First-principles data

[r2SCAN+rVV10] wurtzite AlN(0001) film sandwiched between two Pt(111) electrodes under short-circuit boundary conditions, film: 16 cation layers, single domain, electrodes: FCC Pt strained to film, interfaces: abrupt, layer numbering: ascending in the direction of P (remark: not checked against measurements; an electrode reconstructed): mean cation Bader charge in cation plane 13 = 2.40 e, mean cation Bader charge in cation plane 14 = 2.40 e, mean cation Bader charge in cation plane 15 = 2.40 e, mean cation Bader charge in cation plane 16 = 2.35 e
[r2SCAN+rVV10] shorted ferroelectric capacitor with P4mm PbTiO3(001) meeting the terminal Rh plane of RhAl(001) at both interfaces, 17 cation planes with TiO2 outermost, RhAl (structure type CsCl) strained to the film's in-plane cell, sharp-interface monodomain model, planes indexed across the film from the tail to the head of P (remark: not checked against measurements; the electrode is strained by up to 7.8%): mean cation Bader charge in cation plane 13 = 2.30 e, mean cation Bader charge in cation plane 14 = 1.43 e, mean cation Bader charge in cation plane 15 = 2.29 e, mean cation Bader charge in cation plane 16 = 1.43 e, mean cation Bader charge in cation plane 17 = 2.04 e
[r2SCAN+rVV10] shorted ferroelectric capacitor with P4mm KNbO3(001) meeting the terminal Rh plane of RhAl(001) at both interfaces, 17 cation planes with KO outermost, RhAl (structure type CsCl) strained to the film's in-plane cell, sharp-interface monodomain model, planes indexed across the film from the tail to the head of P (remark: not checked against measurements; the electrode is strained by up to 5.6%): mean cation Bader charge in cation plane 13 = 0.83 e, mean cation Bader charge in cation plane 14 = 2.86 e, mean cation Bader charge in cation plane 15 = 0.83 e, mean cation Bader charge in cation plane 16 = 2.82 e, mean cation Bader charge in cation plane 17 = 0.78 e
[r2SCAN+rVV10] shorted ferroelectric capacitor with P4mm PbTiO3(001) meeting the terminal Ir plane of IrAl(001) at both interfaces, 16 cation planes thick, ending in TiO2 below and PbO above, CsCl-type IrAl strained to fit the film, abrupt single-domain model, polarized away from the top interface, planes counted from the interface that the polarization points away from (remark: not checked against measurements; the electrode is strained by up to 8.3%): mean cation Bader charge in cation plane 13 = 1.43 e, mean cation Bader charge in cation plane 14 = 2.29 e, mean cation Bader charge in cation plane 15 = 1.43 e, mean cation Bader charge in cation plane 16 = 2.03 e
[r2SCAN+rVV10] short-circuited metal-ferroelectric-metal capacitor of P4mm PbTiO3(001) with SrO-terminated SrRuO3(001) as the metal, 17 cation planes thick, ending in TiO2, cubic perovskite SrRuO3 strained to fit the film, abrupt single-domain model, with Sn in place of all the outermost cations at its top interface, polarized toward the top interface, planes counted from the interface that the polarization points away from (remark: not checked against measurements): mean cation Bader charge in cation plane 13 = 2.32 e, mean cation Bader charge in cation plane 14 = 1.44 e, mean cation Bader charge in cation plane 15 = 2.32 e, mean cation Bader charge in cation plane 16 = 1.43 e, mean cation Bader charge in cation plane 17 = 2.62 e
[r2SCAN+rVV10] a shorted capacitor of tetragonal (P4mm) KNbO3 (001) between MoO2-ended SrMoO3(001) electrodes, 17 cation planes thick, ending in KO, cubic perovskite SrMoO3 strained to fit the film, abrupt single-domain model, planes counted from the interface that the polarization points away from (remark: not checked against measurements): mean cation Bader charge in cation plane 13 = 0.83 e, mean cation Bader charge in cation plane 14 = 2.84 e, mean cation Bader charge in cation plane 15 = 0.83 e, mean cation Bader charge in cation plane 16 = 2.81 e, mean cation Bader charge in cation plane 17 = 0.83 e
[r2SCAN+rVV10] a shorted capacitor of tetragonal (P4mm) KNbO3 (001) between Al(001) electrodes, 17 cation planes thick, ending in NbO2, fcc Al strained to fit the film, abrupt single-domain model, planes counted from the interface that the polarization points away from (remark: not checked against measurements): mean cation Bader charge in cation plane 13 = 2.84 e, mean cation Bader charge in cation plane 14 = 0.83 e, mean cation Bader charge in cation plane 15 = 2.81 e, mean cation Bader charge in cation plane 16 = 0.83 e, mean cation Bader charge in cation plane 17 = 2.09 e
[r2SCAN+rVV10] (001)-oriented ferroelectric KNbO3 film (P4mm) sandwiched between short-circuited TiC(001) electrodes, 17 cation planes thick, ending in NbO2, rock-salt TiC strained to fit the film, abrupt single-domain model, planes counted from the interface that the polarization points away from (remark: not checked against measurements; the electrode is strained by up to 8.1%): mean cation Bader charge in cation plane 13 = 2.84 e, mean cation Bader charge in cation plane 14 = 0.83 e, mean cation Bader charge in cation plane 15 = 2.83 e, mean cation Bader charge in cation plane 16 = 0.83 e, mean cation Bader charge in cation plane 17 = 2.61 e
[r2SCAN+rVV10] shorted PbTiO3-based FeCAP (P4mm phase, (001) orientation) with Pt(001) electrodes, 17 cation planes thick, ending in PbO, fcc Pt strained to fit the film, abrupt single-domain model, with Ca in place of all the outermost cations at its top interface, polarized away from the top interface, planes counted from the interface that the polarization points away from (remark: not checked against measurements): mean cation Bader charge in cation plane 13 = 1.43 e, mean cation Bader charge in cation plane 14 = 2.30 e, mean cation Bader charge in cation plane 15 = 1.43 e, mean cation Bader charge in cation plane 16 = 2.29 e, mean cation Bader charge in cation plane 17 = 1.18 e
[r2SCAN+rVV10] (001)-oriented ferroelectric KNbO3 film (P4mm) sandwiched between short-circuited TiN(001) electrodes, 17 cation planes thick, ending in KO, rock-salt TiN strained to fit the film, abrupt single-domain model, polarity named as it started, planes counted from the interface that the polarization points away from (remark: not checked against measurements; the electrode is strained by up to 6.0%; the film lost most of its polarization as it relaxed): mean cation Bader charge in cation plane 13 = 0.83 e, mean cation Bader charge in cation plane 14 = 2.81 e, mean cation Bader charge in cation plane 15 = 0.83 e, mean cation Bader charge in cation plane 16 = 2.77 e, mean cation Bader charge in cation plane 17 = 0.80 e
[r2SCAN+rVV10] shorted BaTiO3-based FeCAP (P4mm phase, (001) orientation) with Ag(001) electrodes, 16 cation planes thick, ending in TiO2 below and BaO above, fcc Ag strained to fit the film, abrupt single-domain model, polarized toward the top interface, reached by spontaneous reversal from the opposite polarity, planes counted from the interface that the polarization points away from (remark: not checked against measurements): mean cation Bader charge in cation plane 13 = 2.29 e, mean cation Bader charge in cation plane 14 = 1.56 e, mean cation Bader charge in cation plane 15 = 2.27 e, mean cation Bader charge in cation plane 16 = 1.54 e
[r2SCAN+rVV10] a shorted capacitor of tetragonal (P4mm) BaTiO3 (001) between V(001) electrodes, 16 cation planes thick, ending in TiO2 below and BaO above, bcc V strained to fit the film, abrupt single-domain model, polarized away from the top interface, planes counted from the interface that the polarization points away from (remark: not checked against measurements; the electrode is strained by up to 5.9%): mean cation Bader charge in cation plane 13 = 1.56 e, mean cation Bader charge in cation plane 14 = 2.27 e, mean cation Bader charge in cation plane 15 = 1.57 e, mean cation Bader charge in cation plane 16 = 1.81 e
[r2SCAN+rVV10] shorted ferroelectric capacitor with P4mm KNbO3(001) meeting the terminal Ir plane of IrAl(001) at both interfaces, 17 cation planes with NbO2 outermost, IrAl (structure type CsCl) strained to the film's in-plane cell, sharp-interface monodomain model, planes indexed across the film from the tail to the head of P (remark: not checked against measurements; the electrode is strained by up to 6.1%): mean cation Bader charge in cation plane 13 = 2.85 e, mean cation Bader charge in cation plane 14 = 0.83 e, mean cation Bader charge in cation plane 15 = 2.83 e, mean cation Bader charge in cation plane 16 = 0.83 e, mean cation Bader charge in cation plane 17 = 2.47 e
[r2SCAN+rVV10] short-circuited metal-ferroelectric-metal capacitor of P4mm KNbO3(001) with RuO2-terminated SrRuO3(001) as the metal, 17 cation planes thick, ending in KO, cubic perovskite SrRuO3 strained to fit the film, abrupt single-domain model, planes counted from the interface that the polarization points away from (remark: not checked against measurements): mean cation Bader charge in cation plane 13 = 0.83 e, mean cation Bader charge in cation plane 14 = 2.86 e, mean cation Bader charge in cation plane 15 = 0.83 e, mean cation Bader charge in cation plane 16 = 2.84 e, mean cation Bader charge in cation plane 17 = 0.84 e
[r2SCAN+rVV10] shorted ferroelectric capacitor with P4mm BaTiO3(001) meeting the terminal Ni plane of NiAl(001) at both interfaces, 17 cation planes with TiO2 outermost, NiAl (structure type CsCl) strained to the film's in-plane cell, sharp-interface monodomain model, planes indexed across the film from the tail to the head of P (remark: not checked against measurements): mean cation Bader charge in cation plane 13 = 2.29 e, mean cation Bader charge in cation plane 14 = 1.56 e, mean cation Bader charge in cation plane 15 = 2.28 e, mean cation Bader charge in cation plane 16 = 1.56 e, mean cation Bader charge in cation plane 17 = 2.07 e
[r2SCAN+rVV10] a shorted capacitor of tetragonal (P4mm) PbTiO3 (001) between SrO-ended SrIrO3(001) electrodes, 17 cation planes thick, ending in TiO2, cubic perovskite SrIrO3 strained to fit the film, abrupt single-domain model, planes counted from the interface that the polarization points away from (remark: not checked against measurements): mean cation Bader charge in cation plane 13 = 2.31 e, mean cation Bader charge in cation plane 14 = 1.44 e, mean cation Bader charge in cation plane 15 = 2.31 e, mean cation Bader charge in cation plane 16 = 1.43 e, mean cation Bader charge in cation plane 17 = 2.29 e